DFT results

Rh(acac)2 adsorbed on Si-terminated MnP-type RhSi(011) (axes b < a < c), acac: acetylacetonate | optB88-vdW//rev-vdW-DF2 (remark: the same calculation in rev-vdW-DF2 missed its lab check) | E_f (vs. Rh(s), CH4(g), H2O(g), H2(g)) 7.53 eV
wurtzite AlN with Zn on 16.7% of the cation sites and V on 8.33% of the cation sites, stress-free, one quasi-random Al36Zn8V4N48 cell | HSE06 (remark: this method missed its lab check) | theoretical band-gap energy (counting any defect levels) 1.72 eV
ferroelectric o-phase (Pca21) Hf0.5Zr0.5O2 (001) layer between two grounded W (110) contacts, 8 cation planes thick, ordered alloy, bcc W strained to fit the film, abrupt single-domain model, polarization counted from cubic fluorite, with Al in place of all the outermost cations and 1/2 O removed for each outermost cation at its top interface, at the top electrode | r2SCAN+rVV10 (remark: this method missed its lab check; includes any change in the interface's bonding) | ferroelectric modulation of the electron barrier height (polarisation away from minus towards the electrode) 0.95 eV | electron barrier for polarization away from the electrode minus that for polarization toward it, with the difference scaled to a thick film 0.99 eV | effective electrode screening length (λ_eff) 0.080 Å
decomposition of surface-bound CCCHCHCHO to surface-bound CCCHCCHO and hydrogen adatom on Cu(111) | harmonic transition-state theory on r2SCAN+rVV10//rev-vdW-DF2 (remark: the same calculation in rev-vdW-DF2 missed its lab check on barriers) | log10 of the rate constant of the forward reaction in s⁻¹ at 200 °C 3.8 | log10 of the rate constant of the forward reaction in s⁻¹ at 300 °C 5.3 | log10 of the rate constant of the forward reaction in s⁻¹ at 400 °C 6.4 | log10(k_rev/s⁻¹) at 300 °C, per site at unit coverages 6.2
polar Pca2₁ phase of ZrO2 with 6.25 cat.% Ga and 6.25 cat.% Nb, stress-free, one quasi-random Zr28Ga2Nb2O64 cell, single domain, axis 1 the long one and 3 along the polarization as counted from fluorite | r²SCAN (remark: not checked against measurements) | piezoelectric modulus e33 -1.78 C/m2 | piezoelectric modulus e31 -2.89 C/m2 | piezoelectric modulus e32 -2.30 C/m2 | piezoelectric modulus e15 -0.45 C/m2 | piezoelectric modulus e24 0.92 C/m2
H2(ads) on Zn-precovered Ir(111) with an Zn areal density of 15.5 × 10^14 cm⁻², 1.03 nm² cell | rev-vdW-DF2 | net Bader charge of the adsorbate -0.01 e | Δφ on adsorption -0.01 eV | largest harmonic frequency of the adsorbed species 4283 cm^-1
amorphous InGaZnO_x (In/Ga/Zn molar ratio 1/2/1), O atom (bonded to 3 Ga; 3.22 Å from the defect) at an O vacancy (charge +2; the missing O was bonded to 1 In, 2 Ga and 1 Zn; nearest metals Ga at 2.4 Å, Zn at 2.5 Å, In at 2.5 Å, Ga at 2.8 Å and Ga at 3.6 Å) | r²SCAN (remark: not checked against measurements; a learned potential made the glass; without the cell's charged background, about 0.2 eV higher per unit of positive charge; with the core hole its sign may differ) | initial-state O 1s binding energy relative to the average for oxygen in the defect-free film -0.04 eV | initial-state O 1s core-level shift (CLS) from the same atom's binding energy in the pristine structure -0.16 eV
clean a-Al2O3 surface, MoF6 adsorbed, 1.11 nm² cell, gas at 10 Pa | transition-state theory on HSE06-D3(BJ)//r2SCAN+rVV10 (remark: not checked against measurements; one patch of a glass that a learned potential made; the adsorbed molecule has a nearly broken bond) | log10 of the equilibrium fractional coverage by the intact molecule at 250 °C, ignoring reactions 0.0